compound  space group  system  theory  result
orthorhombic Mg3 Se2 Te1  Cmcm, No. 63  carriers: holes  HSE06 with spin-orbit coupling where it matters, at 300 K  HSE06 density-of-states hole mass mdh 1.23 m_0
cubic Cu3 Ga2 La1 O12 Rh2  Pn-3, No. 201  -  HSE06  computed minimum direct energy gap 1.32 eV; computed band gap with SOC 1.21 eV